DFT results

Task: estimate the DFT-HSE06 result for diffusion of interstitial Pd in rhombohedral perovskite lanthanum aluminate (path: the lowest for long-range travel, charge +2) (remark: not checked against measurements).
Answer: migration energy 3.53 eV

Q: What does DFT-r2SCAN give for vacancy-mediated In diffusion in orthorhombic RhSi (rhodium silicide) (Pnma, No. 62) (on Si's site, paired with a vacancy of Si, axes b < a < c) (remark: not checked against measurements; activation energies built on it missed their lab check)?
A: The migration energy along [010] is 1.33 eV, the upper-bound activation energy for migration in three dimensions is 2.49 eV and the highest transition-state energy among the impurity hops, referenced to the ground-state impurity–vacancy complex is 0.66 eV.

Task: estimate the DFT-PBEsol result for diffusion of the pair of substitutional Al and a vacancy on Ti sites along the Σ5 (210)[001] symmetric tilt grain boundary in rock-salt TiN (remark: not checked against measurements).
Answer: migration barrier along [001] 3.61 eV, migration barrier along [1-20] 3.66 eV, lowest activation energy for migration along the boundary minus that in the bulk -0.33 eV and migration barrier in the easiest direction minus the bulk's, plus the segregation energy -0.91 eV